Simulation summary

Q: What does LDA give for matlockite-type PbFI?
A: The calculated Eg (direct) is 1.594 eV.

Task: estimate the HSE06+D3 result for Mo₂S₂SeTe (space group C2/m, no. 12).
Answer: calculated Eg (direct) 1.781 eV

Task: estimate the HSE06 result for the (0 1 0) face of Cd₃S₂Se (space group Fdd2, no. 43) (t_film = 12.5 Å).
Answer: calculated Eg (direct) 2.306 eV

Q: What does HISS give for a two-dimensional crystal of ZrMoS₂Te₂ (space group Cm, no. 8) (layer count 1) (remark: doubtful)?
A: The calculated Eg (direct) is 0.721 eV.

Q: What does HSE06 give for MgGeF₄ (space group P1, no. 1)?
A: The calculated Eg (direct) is 5.823 eV.

Q: What does HISS give for the (1 0 0) face of PbSn₄S₅ (space group I4, no. 79) (t_film = 9.1 Å)?
A: The calculated Eg (direct) is 1.923 eV.

Q: What does HISS give for the (1 0 0) face of Cd₃Hg₂S₄Te (space group Imm2, no. 44) (t_film = 8.5 Å)?
A: The calculated Eg (direct) is 1.889 eV.

Task: estimate the N12-SX result for the (112̄0) face of SrAuAs (space group P6̄m2, no. 187) (t_film = 8.9 Å).
Answer: calculated Eg (direct) 0.798 eV

Task: estimate the HSE06 result for Ca₂ZrO₄ (space group Pbam, no. 55).
Answer: calculated Eg (direct) 5.514 eV

Q: What does HISS give for the (0 1 0) face of Cs₂BaI₄ (space group C2/m, no. 12) (t_film = 12.7 Å)?
A: The calculated Eg (direct) is 4.456 eV.

Task: estimate the HSE06 result for the (1 0 0) face of K₂MgH₄ (space group I4/mmm, no. 139) (t_film = 10.0 Å).
Answer: calculated Eg (direct) 3.401 eV

Task: estimate the r²SCAN result for the (0 1 0) face of Hg₂ZnSeTe₂ (space group Cm, no. 8) (t_film = 4.4 Å).
Answer: calculated Eg (direct) 1.814 eV